{"formula": "diffusion of the pair of substitutional Cu and a vacancy on Si sites along the (211) twin boundary in C11b WSi2", "xc": "r²SCAN", "remark": "not checked against measurements", "energy of the defect at the boundary minus that of the same defect in bulk WSi₂ [eV]": -1.46}